DFT results

Q: What does r²SCAN give for an O atom (bonded to 3 Ga; 3.96 Å from the defect) at interstitial H (charge -1; as a hydroxyl; nearest metals Zn at 2.4 Å, Zn at 2.6 Å, In at 2.8 Å, Zn at 3.2 Å and In at 3.3 Å) in amorphous InGaZnO4 of low density (5.53 g/cm³) (remark: not checked against measurements; a learned potential made the glass; metals trap two of the electrons, and in HSE06 such forms are almost never as stable as charge +1; without the cell's charged background, about 0.2 eV higher per unit of positive charge; with the core hole its sign may differ)?
A: The initial-state O 1s binding-energy shift (relative to its element's mean in the defect-free film) is 0.35 eV and the initial-state O 1s binding-energy shift (relative to the same atom without the defect) is 0.15 eV.